Q: What does HSE06 hybrid DFT give for IrCo₂PdGa₄ (R3̄m, rhombohedral)?
A: The calculated bandgap energy is 0.00 eV.

Q: What does HSE06 hybrid DFT give for L12 VRh₃ (ε_biax = +2.4% in the (111) plane)?
A: The calculated bandgap energy is 0.00 eV.